Computed values

We ran r²SCAN+rVV10 on the reaction SiHCl3(g) → SiHCl2* + Cl* (dissociative adsorption) at the two atoms of one dimer (bare Si and bare Si) on Br/Si(001)-(2×1), Br-covered everywhere but the reaction site (in-plane supercell area 2.36 nm²) (remark: this method missed its lab check on barriers) and found that its barrier height referenced to the adsorbed state is 0.32 eV, its TS energy vs. separated reactants is -0.27 eV, its ΔE‡_rev is 1.73 eV and its overall reaction barrier, maximum energy rise from any state to a subsequent state is 0.32 eV.

We ran r²SCAN+rVV10 on the reaction O-H* + SiH3(NSi2H6) → O-SiH3* + disilazane on a-SiO2 with a surface OH coverage of 4.1 per nm² (in-plane cell area 1.45 nm²) (remark: this method missed its lab check on barriers; one patch of a glass that a learned potential made; the slab has a lower form) and found that its surface reaction barrier starting from the adsorbed state is 0.62 eV and its apparent activation energy relative to the separated reactants is -0.07 eV.

When the reaction CH3* + H* → CH4(g) (recombinative desorption) at the two atoms of one dimer (Ge-CH3 and Ge-H) on otherwise H-covered Si(001)-2×1 (2.36 nm² cell) is calculated with RPBE//r²SCAN+rVV10 (remark: r2SCAN+rVV10 missed its lab check on barriers), the activation energy is 2.30 eV and the activation energy of the reverse reaction starting from the adsorbed products is 1.67 eV.